When an ordered monolayer of the carboxylic acid C12H25NO2 (R-COOH → RCOO* + H*, R = 11-aminoundecyl, H* on a surface anion) on pristine (110) surface of rutile SnO2 (molecular coverage 3.11 nm⁻², 2 per periodic cell) is calculated with rev-vdW-DF2 (remark: this kind of calculation missed its lab check; sensitive to the slab's thickness; such changes were mostly too negative), the change in work function on coating (the step in the vacuum level, with no band bending) is -2.50 eV.
When an ordered monolayer of the carboxylic acid C13H26O2 (R-COOH → RCOO* + H*, R = dodecyl, H* on a surface anion) on uncoated beta-Ga2O3(010) (molecular coverage 1.46 nm⁻², 1 per periodic cell) is calculated with optB88-vdW on rev-vdW-DF2 geometries (remark: this kind of calculation missed its lab check; such changes were mostly too negative), the change in work function on coating (the step in the vacuum level, with no band bending) is -1.24 eV.
We ran rev-vdW-DF2 on an ordered monolayer of the carboxylic acid C9H18O2 (R-COOH → RCOO* + ½ H2, R = octyl) on bare Ni(111) surface (molecular coverage 5.5 nm⁻², 2 per periodic cell) (remark: this kind of calculation missed its lab check; such changes were mostly too negative) and found that its change in work function on coating is -1.55 eV.
When an ordered monolayer of the sulfonic acid C4H10O3S (R-SO3H → RSO3* + ½ H2, R = butyl) on bare Ta(110) surface (molecular coverage 5.21 nm⁻², 2 per periodic cell) is calculated with r2SCAN+rVV10 on rev-vdW-DF2 geometries (remark: this kind of calculation missed its lab check; such changes were mostly too negative), the change in work function on coating is -2.89 eV.
We ran r2SCAN+rVV10 on rev-vdW-DF2 geometries on an ordered monolayer of the amine C10H6F17N (R-NH2 → RNH2*, R = 1H,1H,2H,2H-perfluorodecyl) on bare Co(0001) (3.81 molecules per nm², 2 per cell) (remark: this kind of calculation missed its lab check; such changes were mostly too negative) and found that its change in work function on coating is -1.65 eV.
When an ordered monolayer of the phosphonic acid C4H11O3P (R-PO(OH)2 → RPO3H* + H*, R = butyl, H* on a surface anion) on bare tetragonal SrTiO3(001), SrO-ended (molecular coverage 3.3 nm⁻², 1 per periodic cell) is calculated with BEEF-vdW on rev-vdW-DF2 geometries (remark: this kind of calculation missed its lab check; such changes were mostly too negative; protons moved, so the layer isn't quite the equation's product), the change in work function on coating (the step in the vacuum level, with no band bending) is 2.87 eV.
When an ordered monolayer of the phosphonic acid C11H26NO3P (R-PO(OH)2 → RPO3H* + ½ H2, R = 11-aminoundecyl) on bare (110) surface of RuAl (molecular coverage 3.19 nm⁻², 2 per periodic cell) is calculated with r2SCAN+rVV10 on rev-vdW-DF2 geometries (remark: this kind of calculation missed its lab check; r2SCAN+rVV10's magnetism here may be an artefact; such changes were mostly too negative), the change in work function on coating is -1.76 eV.
We ran r2SCAN+rVV10 on rev-vdW-DF2 geometries on an ordered monolayer of the phosphonic acid C6H2F5O3P (R-PO(OH)2 → RPO3H* + ½ H2, R = pentafluorophenyl) on bare Rh(111) (4.02 molecules per nm², 2 per cell) (remark: this kind of calculation missed its lab check; such changes were mostly too negative) and found that its change in work function on coating is -0.37 eV.
When an ordered monolayer of the thiol C11H24S (R-SH → RS* + ½ H2, R = undecyl) on bare Ir(111) surface (molecular coverage 5.24 nm⁻², 1 per periodic cell) is calculated with r2SCAN+rVV10 on rev-vdW-DF2 geometries (remark: this kind of calculation missed its lab check; such changes were mostly too negative), the change in work function on coating is -2.37 eV.
When an ordered monolayer of the sulfonic acid C6H6O3S (R-SO3H → RSO3* + H*, R = phenyl, H* on a surface anion) on bare (10-10) surface of GaN (molecular coverage 2.43 nm⁻², 2 per periodic cell) is calculated with optB88-vdW on rev-vdW-DF2 geometries (remark: this kind of calculation missed its lab check; such changes were mostly too negative), the change in work function on coating (the step in the vacuum level, with no band bending) is -0.60 eV.
We ran r2SCAN+rVV10 on rev-vdW-DF2 geometries on an ordered monolayer of the phosphonic acid C18H39O3P (R-PO(OH)2 → RPO3H* + ½ H2, R = octadecyl) on bare Al(111) surface (molecular coverage 3.63 nm⁻², 1 per periodic cell) (remark: this kind of calculation missed its lab check; such changes were mostly too negative; a thicker slab binds a little more weakly) and found that its change in work function on coating is -1.77 eV.
When an ordered monolayer of the phosphonic acid C6H7O3P (R-PO(OH)2 → RPO3H* + H*, R = phenyl, H* on a surface anion) on bare (100) surface of MgO (molecular coverage 3.25 nm⁻², 2 per periodic cell) is calculated with rev-vdW-DF2 (remark: this kind of calculation missed its lab check; such changes were mostly too negative), the change in work function on coating (the step in the vacuum level, with no band bending) is 0.33 eV.
We ran rev-vdW-DF2 on an ordered monolayer of the thiol C11H22S (R-SH → RS* + ½ H2, R = undec-10-enyl) on bare Ag(111) surface (molecular coverage 4.63 nm⁻², 1 per periodic cell) (remark: this kind of calculation missed its lab check; without the metal adatoms that real thiolates bind; such changes were mostly too negative) and found that its change in work function on coating is -0.22 eV.
When an ordered monolayer of the alkyne C20H38 (R-C≡CH → RCC* + ½ H2, R = octadecyl) on bare Pt(111) (5 molecules per nm², 1 per cell) is calculated with optB88-vdW on rev-vdW-DF2 geometries (remark: this kind of calculation missed its lab check; such changes were mostly too negative; noisy by about 0.05 eV), the change in work function on coating is -1.98 eV.
We ran BEEF-vdW on rev-vdW-DF2 geometries on an ordered monolayer of the thiol C12H26S (R-SH → RS* + ½ H2, R = dodecyl) on bare Re(0001) surface (molecular coverage 4.36 nm⁻², 2 per periodic cell) (remark: this kind of calculation missed its lab check; such changes were mostly too negative) and found that its change in work function on coating is -1.52 eV.
We ran rev-vdW-DF2 on an ordered monolayer of the phosphonic acid C18H39O3P (R-PO(OH)2 → RPO3H* + ½ H2, R = octadecyl) on bare (100) surface of TiN (molecular coverage 4.48 nm⁻², 2 per periodic cell) (remark: this kind of calculation missed its lab check; such changes were mostly too negative) and found that its change in work function on coating is 0.37 eV.